HSE06+BSE run on rhombohedral rubidium hexafluorotantalate (RbTaF₆) (R3̄m) finished: median energy of the optical transitions = 12.91 eV
Hartree-Fock run on orthorhombic Nb₂S₅ (Pnma) finished: median energy of the optical transitions = 10.55 eV
r2SCAN run on Cu2CoI4 (Fmm2), +2.25% biaxial strain in the (001) plane (remark: doubtful: two programs disagree under PBEsol) finished: median energy of the optical transitions = 5.400 eV
PBEsol run on trigonal LaScAl₂O₆ (P3̄m1), +1.5% strain applied along the [112̄0] axis finished: median energy of the optical transitions = 8.684 eV, energy relative to the unstrained cell = 0.942 meV/atom, uniaxial stress, positive in tension = 1.813 GPa
DD-PBE0 run on Al4As3Sb (P-4m2) finished: median energy of the optical transitions = 4.689 eV
rev-vdW-DF2 run on AsF3 (Ama2) finished: median energy of the optical transitions = 8.712 eV
r2SCAN run on In2Al6Sb5As3 (P3m1) finished: median energy of the optical transitions = 3.995 eV
r2SCAN run on orthorhombic Pb₂ScBiSn₂O₉ (Cmmm) finished: median energy of the optical transitions = 5.960 eV